1. single Co adatom on Ru(0001) with Zn in a quarter of its top layer: GGA-PBEsol (remark: the added element's arrangement is assumed) shortest distance to an Ru atom at the transition state of the lowest-barrier hop 2.20 Å, transition-state height above the clean surface's topmost atom, for the lowest-barrier hop 1.52 Å, Bader charge in the transition state (TS) of the easiest hop 0.11 e, absolute Hirshfeld spin moment of the adatom at the saddle point of the easiest hop 1.86 Bohr magnetons